First-principles data

## W2RuNi [P4/mmm]
PBEsol results
elastic stiffness coefficient c13: 228.1 GPa
elastic stiffness coefficient c33: 466.4 GPa
elastic stiffness coefficient c44: 181.3 GPa
isotropic Poisson ratio (VRH): 0.309

## InAl4As4Sb [I-4m2], on the lattice of GaAl4As4Sb
PBEsol results
elastic stiffness coefficient c13: 62.41 GPa
elastic stiffness coefficient c33: 104.2 GPa
elastic stiffness coefficient c44: 43.81 GPa
isotropic Poisson ratio (VRH): 0.310
longitudinal wave velocity of the polycrystalline aggregate: 5.237 km/s
polycrystalline shear wave velocity: 2.747 km/s

## TlLiHgTe2 [No. 119]
PBEsol results
elastic stiffness coefficient c13: 19.79 GPa
elastic stiffness coefficient c33: 54.25 GPa
elastic stiffness coefficient c44: 2.92 GPa
isotropic Poisson ratio (VRH): 0.380

## ordered SrSe0.8Te0.2 [No. 87]
SOGGA results
elastic stiffness coefficient c13: 13.03 GPa
elastic stiffness coefficient c33: 103.2 GPa
elastic stiffness coefficient c44: 19.13 GPa
isotropic Poisson ratio (VRH): 0.240
longitudinal wave velocity of the polycrystalline aggregate: 4.102 km/s
polycrystalline shear wave velocity: 2.400 km/s